DFT results

Formula, System, Method, Remark, Result
gaseous TiF2(NH2), name: amidodifluorotitanium, ωB97X-D3(BJ), -, Hirshfeld charge on the Ti atom 0.67 e; Hirshfeld charge on each F atom -0.28 e; Hirshfeld charge on the amido ligand -0.12 e; Hirshfeld spin population on the Ti atom 0.99; Hirshfeld spin population on each F atom 0.00; Hirshfeld spin population on the amido ligand 0.00
gaseous TiCl2(NH3)⁺, "doublet, cation of: amminedichlorotitanium", ωB97X-D3(BJ), -, Hirshfeld charge on the Ti atom 0.72 e; Hirshfeld charge on each Cl atom -0.07 e; Hirshfeld charge on the ammine ligand 0.41 e; Hirshfeld spin population on the Ti atom 0.99; Hirshfeld spin population on each Cl atom -0.01; Hirshfeld spin population on the ammine ligand 0.03
gaseous TiF2(OH)⁻, "singlet, anion of: difluoro(hydroxo)titanium", ωB97X-D3(BJ), -, Hirshfeld charge on the Ti atom 0.08 e; Hirshfeld charge on each F atom -0.36 e; Hirshfeld charge on the hydroxo ligand -0.35 e
gaseous TiCp2Cl, name: chlorobis(cyclopentadienyl)titanium, ωB97X-D3(BJ), -, Hirshfeld charge on the Ti atom 0.28 e; Hirshfeld charge on each cyclopentadienyl ligand 0.01 e; Hirshfeld charge on the Cl atom -0.29 e; Hirshfeld spin population on the Ti atom 0.90; Hirshfeld spin population on each cyclopentadienyl ligand 0.05; Hirshfeld spin population on the Cl atom 0.00
gaseous Ti(iPr)(OMe)3⁺, "doublet, cation of: isopropyltrimethoxotitanium", ωB97X-D3(BJ), -, Hirshfeld charge on the Ti atom 0.69 e; Hirshfeld charge on the isopropyl ligand 0.44 e; Hirshfeld charge on each methoxo ligand -0.05 e; Hirshfeld spin population on the Ti atom 0.22; Hirshfeld spin population on the isopropyl ligand 0.79; Hirshfeld spin population on each methoxo ligand 0
gaseous Ti(vinyl)4⁺, "doublet, rearranged, cation of: tetravinyltitanium", ωB97X-D3(BJ), -, Hirshfeld charge on the Ti atom 0.39 e; Hirshfeld spin population on the Ti atom 0.73
gaseous Ti(NMe2)4⁻, "doublet, anion of: tetrakis(dimethylamido)titanium (TDMAT)", ωB97X-D3(BJ), -, Hirshfeld charge on the Ti atom 0.43 e; Hirshfeld charge on each dimethylamido ligand -0.36 e; Hirshfeld spin population on the Ti atom 0.88; Hirshfeld spin population on each dimethylamido ligand 0.03
gaseous Ti(SiMe3)Cl3⁺, "doublet, rearranged, cation of: trichloro(trimethylsilyl)titanium", ωB97X-D3(BJ), -, Hirshfeld charge on the Ti atom 0.48 e; least positive Hirshfeld charge on one Cl atom -0.09 e; most positive Hirshfeld charge on one Cl atom 0.06 e; Hirshfeld spin population on the Ti atom 0.94; lowest Hirshfeld spin population on one Cl atom -0.01; highest Hirshfeld spin population on one Cl atom 0.03
gaseous TiCl3(OtBu), name: (tert-butoxo)trichlorotitanium, ωB97X-D3(BJ), -, Hirshfeld charge on the Ti atom 0.47 e; Hirshfeld charge on each Cl atom -0.16 e; Hirshfeld charge on the tert-butoxo ligand 0.02 e
gaseous TiOI2⁻, "doublet, anion of: diiodooxotitanium", ωB97X-D3(BJ), -, Hirshfeld charge on the Ti atom 0.24 e; Hirshfeld charge on the O atom -0.50 e; Hirshfeld charge on each I atom -0.37 e; Hirshfeld spin population on the Ti atom 1.00; Hirshfeld spin population on the O atom -0.04; Hirshfeld spin population on each I atom 0.02
gaseous TiCl2(OH)⁻, "triplet, anion of: dichloro(hydroxo)titanium", ωB97X-D3(BJ), a structure keeps a stray imaginary mode, Hirshfeld charge on the Ti atom 0.15 e; Hirshfeld charge on each Cl atom -0.42 e; Hirshfeld charge on the hydroxo ligand -0.30 e; Hirshfeld spin population on the Ti atom 1.88; Hirshfeld spin population on each Cl atom 0.05; Hirshfeld spin population on the hydroxo ligand 0.02
gaseous TiF3Cl⁺, "doublet, cation of: chlorotrifluorotitanium", ωB97X-D3(BJ), -, Hirshfeld charge on the Ti atom 0.94 e; Hirshfeld charge on each F atom -0.12 e; Hirshfeld charge on the Cl atom 0.43 e; Hirshfeld spin population on the Ti atom 0.02; Hirshfeld spin population on each F atom 0.00; Hirshfeld spin population on the Cl atom 0.96
gaseous TiCl2(OH)2⁻, "doublet, anion of: dichlorodihydroxotitanium", ωB97X-D3(BJ), -, Hirshfeld charge on the Ti atom 0.35 e; Hirshfeld charge on each Cl atom -0.40 e; Hirshfeld charge on each hydroxo ligand -0.27 e; Hirshfeld spin population on the Ti atom 0.90; Hirshfeld spin population on each Cl atom 0.04; Hirshfeld spin population on each hydroxo ligand 0.01
gaseous TiCl3(OiPr)⁻, "doublet, anion of: trichloro(isopropoxo)titanium", ωB97X-D3(BJ), -, Hirshfeld charge on the Ti atom 0.33 e; Hirshfeld charge on each Cl atom -0.34 e; Hirshfeld charge on the isopropoxo ligand -0.29 e; Hirshfeld spin population on the Ti atom 0.89; lowest Hirshfeld spin population on one Cl atom 0.01; highest Hirshfeld spin population on one Cl atom 0.04
gaseous Ti(C5Me5)⁺, "triplet, cation of: (pentamethylcyclopentadienyl)titanium", ωB97X-D3(BJ), -, Hirshfeld charge on the Ti atom 0.73 e; Hirshfeld charge on the pentamethylcyclopentadienyl ligand 0.27 e; Hirshfeld spin population on the Ti atom 1.87; Hirshfeld spin population on the pentamethylcyclopentadienyl ligand 0.13
gaseous Ti(CF3)(OMe)3⁻, "doublet, anion of: trimethoxo(trifluoromethyl)titanium", ωB97X-D3(BJ), -, Hirshfeld charge on the Ti atom 0.46 e; Hirshfeld charge on the trifluoromethyl ligand -0.44 e; least positive Hirshfeld charge on one methoxo ligand -0.37 e; most positive Hirshfeld charge on one methoxo ligand -0.32 e; Hirshfeld spin population on the Ti atom 0.89; Hirshfeld spin population on the trifluoromethyl ligand 0.04
gaseous TiF3Cl⁻, "doublet, anion of: chlorotrifluorotitanium", ωB97X-D3(BJ), -, Hirshfeld charge on the Ti atom 0.42 e; least positive Hirshfeld charge on one F atom -0.35 e; most positive Hirshfeld charge on one F atom -0.34 e; Hirshfeld charge on the Cl atom -0.38 e; Hirshfeld spin population on the Ti atom 0.90; lowest Hirshfeld spin population on one F atom 0.02
gaseous TiI4, name: titanium tetraiodide, ωB97X-D3(BJ), -, Hirshfeld charge on the Ti atom 0.17 e; Hirshfeld charge on each I atom -0.04 e
gaseous Ti(OtBu)3⁻, "singlet, anion of: tris(tert-butoxo)titanium", ωB97X-D3(BJ), -, Hirshfeld charge on the Ti atom 0.15 e; least positive Hirshfeld charge on one tert-butoxo ligand -0.39 e; most positive Hirshfeld charge on one tert-butoxo ligand -0.37 e
gaseous TiF(OH)2⁺, "singlet, cation of: fluorodihydroxotitanium", ωB97X-D3(BJ), -, Hirshfeld charge on the Ti atom 1.14 e; Hirshfeld charge on the F atom -0.15 e; Hirshfeld charge on each hydroxo ligand 0.00 e
gaseous Ti(SiCl3)Cl3⁻, "doublet, anion of: trichloro(trichlorosilyl)titanium", ωB97X-D3(BJ), -, Hirshfeld charge on the Ti atom 0.23 e; Hirshfeld charge on the trichlorosilyl ligand -0.41 e; least positive Hirshfeld charge on one lone Cl on the central Ti -0.29 e; most positive Hirshfeld charge on one lone Cl on the central Ti -0.24 e; Hirshfeld spin population on the Ti atom 0.90; Hirshfeld spin population on the trichlorosilyl ligand 0.03
gaseous TiCl3(NHMe)⁺, "doublet, cation of: trichloro(methylamido)titanium", ωB97X-D3(BJ), the ion is at best metastable, Hirshfeld charge on the Ti atom 0.55 e; Hirshfeld charge on each Cl atom -0.01 e; Hirshfeld charge on the methylamido ligand 0.47 e; Hirshfeld spin population on the Ti atom 0.01; Hirshfeld spin population on each Cl atom 0.00; Hirshfeld spin population on the methylamido ligand 0.93
gaseous TiH3(SH), name: trihydrido(sulfanyl)titanium, ωB97X-D3(BJ), -, Hirshfeld charge on the Ti atom 0.48 e; Hirshfeld charge on each lone H on the central Ti -0.14 e; Hirshfeld charge on the sulfanyl ligand -0.07 e
gaseous TiCl(NMe2)⁺, "doublet, cation of: chloro(dimethylamido)titanium", ωB97X-D3(BJ), -, Hirshfeld charge on the Ti atom 0.87 e; Hirshfeld charge on the Cl atom -0.11 e; Hirshfeld charge on the dimethylamido ligand 0.24 e; Hirshfeld spin population on the Ti atom 1.03; Hirshfeld spin population on the Cl atom 0.01; Hirshfeld spin population on the dimethylamido ligand -0.04